DFT results

Within rVV10, tellurium dioxide (space group Pmc21, no. 26) is found to have a formation energy of -1.08 eV/atom. Measurements on TeO2 (P41212) find a formation enthalpy of -323.42 kJ/mol (298 K).
Within vdW-DF-cx, CrFe2Ir9 (space group P-3m1) (remark: doubtful: it includes the strain energy of another functional's geometry) is found to have a formation energy of -0.09 eV/atom.
Al4Pt2Ru (space group R-3m, no. 166) was studied in HSE, where its formation energy equals -1.12 eV/atom.
Within GGA-PBEsol, ordered W0.5Mo0.5C (space group P-6, no. 174) is found to have a formation energy of 0.07 eV/atom.
InAl3P3As (space group Pm) was studied in r²SCAN+SOC, where its formation energy equals -0.62 eV/atom.
TiV3C4 (space group Pm-3m) was studied in r²SCAN-L, where its formation energy equals -0.67 eV/atom.
FeNbV2 (space group Fm-3m, no. 225) was studied in RPA@PBEsol (remark: doubtful: it includes the strain energy of another functional's geometry), where its formation energy equals -0.04 eV/atom.
ZnRuSrH6 (space group R3m, no. 160) was studied in HSE, where its formation energy equals -0.37 eV/atom.
GaZnBaSi2 (space group I-4m2, no. 119) was studied in rev-vdW-DF2, where its formation energy equals -0.30 eV/atom.
CaScPt2Al (space group I-4m2) was studied in HSE (remark: doubtful: it includes the strain energy of another functional's geometry), where its formation energy equals -1.13 eV/atom.
Within SevenNet-l3i5 (machine-learned potential), MgLaCuZn (space group F-43m) is found to have a formation energy of -0.26 eV/atom.
Within HSE, ordered TaW0.5Mo0.5 (space group F-43m, no. 216) is found to have a formation energy of -0.08 eV/atom.
Within r²SCAN, InAu3 (space group P4/mmm, no. 123) is found to have a formation energy of -0.12 eV/atom.
Within LDA, Al4Ru5Ta (space group P4/mmm, no. 123) (remark: doubtful: it includes the strain energy of another functional's geometry) is found to have a formation energy of -0.61 eV/atom.
Al2InNP2 (space group Cm, no. 8) was studied in HSE, where its formation energy equals -0.55 eV/atom.
Within r²SCAN, AlYLi2SeS3 (space group Pm, no. 6) is found to have a formation energy of -1.67 eV/atom.
Within PET-OMAD-S (machine-learned potential), Ir3Ru3MoW (space group Amm2, no. 38) is found to have a formation energy of -0.26 eV/atom.
Within PET-OMAD-S (machine-learned potential), Cu2BeSiSe4 (space group I-42m, no. 121) is found to have a formation energy of -0.40 eV/atom.
ordered Sc0.25Ga0.25Al0.5N (space group Pmm2, no. 25) was studied in HSE, where its formation energy equals -1.25 eV/atom.
Within TM, RhB2 (space group Pmmn, no. 59) is found to have a formation energy of -0.10 eV/atom.
Within PET-OMAD-S (machine-learned potential), TiBaN2 (space group P4/nmm, no. 129) is found to have a formation energy of -1.42 eV/atom.
GaAsSe4 (space group P-42c, no. 112) was studied in rVV10, where its formation energy equals -0.15 eV/atom.
LiAlSe2 (space group P-4m2) was studied in rev-vdW-DF2, where its formation energy equals -0.97 eV/atom.
Within RPA@r²SCAN, PtRhMoTa (space group Pmmm, no. 47) is found to have a formation energy of -0.50 eV/atom.
CdCl3 (space group C2, no. 5) was studied in AM05 (remark: doubtful: it includes the strain energy of another functional's geometry), where its formation energy equals -0.74 eV/atom.
Ga2InSb3 (space group C2221, no. 20) was studied in r²SCAN, where its formation energy equals -0.23 eV/atom.
ordered In0.5Al0.25Ga0.25Se (space group Cm, no. 8) was studied in MS0 (remark: doubtful: it includes the strain energy of another functional's geometry), where its formation energy equals -0.58 eV/atom.
Cd2CaAs2 (space group I4/mmm, no. 139) was studied in GGA-PBEsol, where its formation energy equals -0.42 eV/atom.
AlZn2KO4 (space group I-42m, no. 121) was studied in MACE-MPA-0 (machine-learned potential), where its formation energy equals -2.01 eV/atom.
Within HSE, In2CuAuTe4 (space group I-42m, no. 121) is found to have a formation energy of -0.38 eV/atom.
SnZr2Zn (space group I4/mmm, no. 139) was studied in r²SCAN+SOC, where its formation energy equals -0.44 eV/atom.
NbVSe5 (space group C2) was studied in rev-vdW-DF2, where its formation energy equals -0.47 eV/atom.